Calculated properties

According to r²SCAN molecular dynamics, one impact of a neutral 50 eV Ar atom on fluorine-terminated silicon (100) in the 2×1 reconstruction (one F at each end of every dimer) (incident along the normal, on a line that passes 1.31 Å from Si 2.5 Å below the top and 0.63 Å from Si 3.9 Å below the top, slab at 0 K, depths below the host's highest atom, negative above it) (remark: one trajectory, not a mean) has a depth of the projectile (at 26.2 fs) of -0.09 Å, a depth of the projectile (at 30.5 fs) of 0.56 Å, a depth of the projectile (at 48 fs) of 2.67 Å, a depth of the projectile (at 56 fs) of 2.97 Å, a depth of the projectile (at 221 fs) of 3.96 Å and a depth of the projectile (at 326 fs) of 2.26 Å.
At the rev-vdW-DF2//r²SCAN+rVV10 level, the reaction Ru(chd)(CO)3 → C9H7O3Ru* + H* (by C-H scission; Ru(chd)(CO)3 = tricarbonyl(1,3-cyclohexadiene)ruthenium) on bare (111) face of platinum (1.07 nm² periodic slab model) (remark: not checked against measurements; its electronic state is in doubt; other bonds change too) shows a reaction energy (from the separated reactants to the adsorbed products, with the surface annealed) of -2.80 eV.
At the RPBE level, a single Ir adatom on Rh(111) under 1.5% of biaxial tension (remark: not checked against measurements; functionals disagree on its spin) shows a hopping diffusion barrier in the easiest direction of 0.260 eV.
At the HSE06 on r²SCAN geometries level, a Ga atom (bonded to 4 O at 1.80 to 1.91 Å) (the lower in coupling of 2 such) in amorphous ternary oxide containing indium and gallium in a mole ratio of 1 to 1 (sample 1, generated by quenching, no defect introduced) (remark: such values missed their lab check; a learned potential made the glass) shows a quadrupole coupling C_Q of ⁷¹Ga of -20.0 MHz.
According to HSE06 on r²SCAN+rVV10 geometries, 5-layer WSe$_2$ with AbA BaB AbA BaB AbA stacking (site letters run upward through the stack, cations lowercase and anions uppercase) (remark: not checked against measurements) has a mean electrostatic potential at layer 2's atoms minus layer 1's (from the bottom) of 7.5 mV, a mean electrostatic potential at layer 3's atoms minus layer 2's (from the bottom) of 0.1 mV, a mean electrostatic potential at layer 4's atoms minus layer 3's (from the bottom) of -0.1 mV and a mean electrostatic potential at layer 5's atoms minus layer 4's (from the bottom) of -7.5 mV.
According to r²SCAN+rVV10 on rescaled rev-vdW-DF2 geometries, Al substituting for one Cu atom in the first layer of the Cu(100) surface (remark: the same calculation in rev-vdW-DF2 missed its lab check on pure metals) has a substitution energy (Al taken from solid Al, Cu returned to solid Cu) of -0.80 eV and a segregation energy (from the like site 5.4 Å deep, negative if this site is favored) of -0.08 eV.
At the PBE0-D3(BJ) on r²SCAN+rVV10 geometries level, the reaction Al-N + NH3 → Al-NH2 + H-N of one molecule with one Al-N bond in AlN glass (for one 2.06 Å bond chosen for a low-energy transition state, attacked Al bonded to 5 N, leaving N bonded to 4 Al at 99°, 116° and 137° to that bond) (remark: not checked against measurements; a learned potential made the glass; other bonds change too; the search is unsure in glasses with a metal) shows an energy of the molecule beside the bond before it reacts (relative to the free gas and the empty glass) of 0.30 eV.
At the r²SCAN on r²SCAN+rVV10 geometries level, a free-standing (001) slab of polar orthorhombic (Pca21) Hf$_{0.5}$Zr$_{0.5}$O$_2$ with 6 cation layers (polar axis c, Hf and Zr in alternate planes, 1×2 cell, with 2 × (OH⁻ added on the positive face and H⁺ added on the negative face), doped with 2 La for Hf and 1 O vacancy per 53 Å² cell, dopants in the middle layers) (remark: not checked against measurements; the doped film is only metastable) shows a solution energy (taking up hexagonal La2O3 and giving off monoclinic HfO2) of 0.381 eV per La.
At the rev-vdW-DF2 level, 4-layer MoSe$_2$ with AbA BcB CaC AcA stacking (site letters run upward through the stack, cations lowercase and anions uppercase) (remark: not checked against measurements) shows a mean electrostatic potential at layer 2's atoms minus layer 1's (from the bottom) of -43.7 mV, a mean electrostatic potential at layer 3's atoms minus layer 2's (from the bottom) of -54.2 mV and a mean electrostatic potential at layer 4's atoms minus layer 3's (from the bottom) of -11.7 mV.
According to r2SCAN, an O atom (bonded to 3 In and 1 Zn; 3.16 Å from the defect) at interstitial H (charge -1; as H on metal; nearest metals In at 1.9 Å, In at 2.3 Å, Zn at 2.6 Å, Zn at 2.9 Å and In at 3.2 Å) in amorphous ternary oxide containing indium and zinc in a mole ratio of 5 to 1 (remark: not checked against measurements; a learned potential made the glass; usually not the lowest form at this charge; without the cell's charged background, about 0.2 eV higher per unit of positive charge; with the core hole its sign may differ) has an initial-state O 1s binding-energy shift (relative to its element's mean in the defect-free film) of 0.29 eV and an initial-state O 1s binding-energy shift (relative to the same atom without the defect) of 0.02 eV.
According to PBE0-D4//rev-vdW-DF2, solid Mo(C9H14Si)(CO)3 (C9H14Si has SMILES C[Si](C)(C)c1ccccc1) (P-1 molecular crystal with 2 formula units in the primitive unit cell) (remark: the same calculation in rev-vdW-DF2 missed its lab check on differences between like compounds) has a static sublimation energy (no vibrations) of 110.5 kJ/mol, a sublimation enthalpy at 298 K (estimated as the static energy minus 2RT) of 105.5 kJ/mol and a D4 dispersion part of the static sublimation energy of 103.2 kJ/mol.
At the r2SCAN level, Chevrel-phase Mo$_6$YSe$_8$ (crystal structure from r2SCAN) shows a mean Fermi velocity of 1.59 ×10⁵ m/s.
According to LDA, polar orthorhombic (Pca21) HfO$_2$ with Ce on 9.38% of the cation sites (zero stress, single Hf$_{29}$Ce$_3$O$_{64}$ SQS, single domain, axis 1 ∥ long axis, axis 3 ∥ P (fluorite reference)) (remark: not checked against measurements) has an elastic constant C44 of 91 GPa, an elastic constant C55 of 92 GPa and an elastic constant C66 of 130 GPa.
At the TASK on r²SCAN geometries level, heavily doped SiGe (F-43m) with 3.7% substitution of Ge by Sn ([Sn] = 8.7×10²⁰ cm⁻³) (ordered alloy, periodically repeated neutral dopants, lattice constants fixed at the undoped r2SCAN values, no SOC) (remark: not checked against measurements) shows an energy of the conduction valley at L relative to the band edge (undoped host) of 0.541 eV and a change on doping in the energy of the conduction valley at L relative to the band edge of 0.014 eV.
According to B2GP-PLYP-D3(BJ)//ωB97X-D3(BJ), the gas-phase dissociative ionization e⁻ + Zr(NMe2)2 → Zr(NMe2)⁺ (rearranged) + NMe2 + 2 e⁻ (remark: not checked against measurements; a ground state's spin is unsure) has a thermochemical threshold energy at 0 K of 9.52 eV.
At the r2SCAN level, one H sitting in an O vacancy of amorphous Ga-Zn oxide having Ga:Zn = 2:1 (Ga-bound H in charge state +1, bond length 1.60 Å, min. H···O separation 2.49 Å) (remark: a learned potential made the glass; this method's wavenumbers just missed their lab check) shows a highest harmonic wavenumber of H of 1796 cm-1 and a Bader charge of H of -0.45 e.
At the r2SCAN level, an O atom (bonded to 2 In and 1 Ga; 3.53 Å from the defect) at interstitial H (charge +1; as a hydroxyl; nearest metals Ga at 2.7 Å, In at 2.8 Å, In at 2.8 Å, In at 2.8 Å and Zn at 2.9 Å) in amorphous oxide with a metal composition of In:Ga:Zn = 3:1:2 (remark: not checked against measurements; a learned potential made the glass; includes a lasting rearrangement of the glass; without the cell's charged background, about 0.2 eV higher per unit of positive charge; with the core hole its sign may differ) shows an initial-state O 1s binding-energy shift (relative to its element's mean in the defect-free film) of -0.06 eV and an initial-state O 1s binding-energy shift (relative to the same atom without the defect) of -0.14 eV.
At the r²SCAN on r²SCAN+rVV10 geometries level, a surface Al atom (bonded to 6 O; 0.6 Å below the adsorbate-free surface's top heavy atom) beside intact adsorbed AlEt3 on pristine α-Al$_2$O$_3$(0001) (adsorbed at a surface density of 0.73 × 10¹⁴ per cm²) (remark: at best metastable, as a reacted form is lower) shows a Bader charge of Al (ground state) of 2.48 e and a Bader charge of Al (with the core hole, counting its charge) of 2.90 e.
According to ωB97X-D3(BJ), the gas-phase oxidative addition Ru(tmm)(CO)2 + SiH2Cl2 → RuH(SiHCl2)(tmm)(CO)2 (tmm: trimethylenemethane) (remark: a species has a lower, rearranged form; the bond is only partly broken in the product) has a Si-H distance (broken bond, in the product) of 1.75 Å, a Si-H Mayer bond order (broken bond, in the product) of 0.43, a Ru-Si distance (new bond in the product) of 2.38 Å, a Ru-Si Mayer bond order (new bond in the product) of 0.69, a Ru-H distance (new bond in the product) of 1.65 Å and a Ru-H Mayer bond order (new bond in the product) of 0.50.
According to HSE06 (partly with r²SCAN force constants) + T-matrix and Boltzmann transport, cobalt at an interstitial site (Co$_\text{i}$) in diamond (C) (defect charge -1, carrier-phonon scattering not included) (remark: the same calculation in r2SCAN missed its lab check on dopants that give free carriers; rough, as it's largely extrapolated to long waves; from a small supercell, whose images affect the defect strongly) has a lattice thermal conductivity at 300 K (1e21 defects/cm³) of 127 W/(m K).
According to ωB97X-D3(BJ), gaseous SnCl4(thf) (name: tetrachloro(tetrahydrofuran)tin) has a largest Cl-Sn-O angle of 179 degrees.
At the r²SCAN+rVV10 level, the LaNiO$_3$(001)/wz-AlN(0001)/LaNiO$_3$(001) heterostructure in short circuit with NiO$_2$ electrode termination at both interfaces (8 cation planes thick, cubic perovskite LaNiO3 strained to fit the film, single domain) (remark: the same calculation in HSE06 missed its lab check; an electrode reconstructed; an interface reacted; sensitive to spin) shows an electron barrier (interface that the polarization points away from) of 3.28 eV, an electron barrier (interface that the polarization points toward) of 3.41 eV, a hole barrier (interface that the polarization points away from) of 1.65 eV and a hole barrier (interface that the polarization points toward) of 1.52 eV.
According to r2SCAN, an H atom (neighbours In at 1.73 Å (which has 5 O), In at 2.09 Å (5 O); nearest O at 2.39 and 2.69 Å) at an O vacancy holding one H (charge +1; as H on metal; the missing O was bonded to 4 In; nearest metals In at 2.1 Å, In at 2.2 Å, In at 2.3 Å, In at 3.0 Å and Ga at 3.3 Å) in amorphous ternary oxide containing indium and gallium in a mole ratio of 3 to 1 (remark: such values missed their lab check, which had only other elements; a learned potential made the glass) has a quadrupole coupling C_Q of ²H of 0.059 MHz and a field-gradient asymmetry η of 0.49.
At the ωB97M-V//ωB97X-D3(BJ) level, the electron-induced dipolar dissociation of gaseous GeBr$_2$I into I⁻ and GeBr$_2$⁺ (remark: not checked against measurements) shows a thermochemical threshold energy at 0 K of 7.47 eV.
According to ωB97M-V//ωB97X-D3(BJ), the gas-phase dissociation GeMeF2 → GeF2 + CH3 (remark: not checked against measurements) has a bond dissociation energy at 0 K of 0.94 eV.
According to transition-state theory on HSE06-D3(BJ)//r²SCAN+rVV10, 2,2,6,6-tetramethyl-3,5-heptanedione (enol) adsorbed on methylated amorphous SiO$_2$ as a model for SiOCH, with 2.8 Si–CH$_3$ nm⁻² and 1.4 OH nm⁻² (1.45 nm² periodic slab model) (remark: not checked against measurements; one patch of a glass that a learned potential made; the slab may have a lower form) has a Arrhenius activation energy of molecular desorption (250 °C) of 1.04 eV, a log10 of the rate constant of molecular desorption in s⁻¹ (150 °C) of 6.4, a log10 of the rate constant of molecular desorption in s⁻¹ (250 °C) of 8.8, a log10 of the rate constant of molecular desorption in s⁻¹ (350 °C) of 10.4 and a log10 of the rate constant of molecular desorption in s⁻¹ (450 °C) of 11.5.
According to ωB97M-V//ωB97X-D3(BJ), gaseous InCl2(NMe2) (name: dichloro(dimethylamido)indium) (remark: not checked against measurements) has a vertical ionization energy of 8.52 eV, an adiabatic ionization energy of 8.00 eV, a vertical electron affinity of 0.35 eV, an adiabatic electron affinity of 1.81 eV and an anion vertical detachment energy of 2.74 eV.
According to r²SCAN+rVV10//rev-vdW-DF2, the dissociation step *CHCCHCH(C)O → *CHCCH + *CCHO on the (111) facet of Mo (remark: the same calculation in rev-vdW-DF2 missed its lab check) has an activation barrier from the adsorbed reactant of 0.61 eV.
According to r2SCAN, the V_Ir–H complex in IrSi (space group Pnma, No. 62) (H coordination: 1 Ir + 1 Si) has a Bader charge of H of -0.21 e and a Bader volume of H of 4.9 Å³.
According to transition-state theory on r²SCAN+rVV10, MoCl5 adsorbed on bare (110) face of tantalum (1.23 nm² periodic slab model) (remark: a lower, reacted state exists) has a Arrhenius activation energy of molecular desorption (250 °C) of 8.77 eV, a log10 of the prefactor of molecular desorption in s⁻¹ (250 °C) of 18.9, a log10 of the rate constant of molecular desorption in s⁻¹ (150 °C) of -85.5, a log10 of the rate constant of molecular desorption in s⁻¹ (250 °C) of -65.5, a log10 of the rate constant of molecular desorption in s⁻¹ (350 °C) of -52.0 and a log10 of the rate constant of molecular desorption in s⁻¹ (450 °C) of -42.2.
According to LDA on r²SCAN+rVV10 geometries, a shorted capacitor of polar (Pca21) Hf0.5Zr0.5O2 (111) between Ru(0001) electrodes (6 cation planes thick, ordered alloy, hcp Ru strained to fit the film, abrupt single-domain model, polarization counted from cubic fluorite, with 1/2 O removed and 1/2 N added for each outermost cation at its top interface, at the top electrode) (remark: the same calculation in r2SCAN+rVV10 missed its lab check; includes any change in the interface's bonding) has a change in the electron barrier on polarization switching (pointing away from the electrode minus toward it) of 0.04 eV.
At the r²SCAN+rVV10 level, Pca2₁ HfO$_2$ with Sc on 6.25% and Ta on 6.25% of the cation sites (no applied stress, one SQS realization with cell contents Hf$_{28}$Sc$_2$Ta$_2$O$_{64}$) shows a density of 10.209 g/cm³ and an effective polar phonon frequency of 312 cm-1.